Computed values

RbPd2F5 (Imma), neutral Pd vacancy (4-fold site), 32-atom cell by HISS -> D(E) averaged from about 0.4 eV below to about 0.4 eV above EF 0.012 states/eV per atom
MoCo2, slab cut parallel to the (001) plane, t_film ≈ 8 Å, surface ∥ parent {0001}_hex, Al replacing the outermost Co by HISS -> calculated band-gap energy 0.0 eV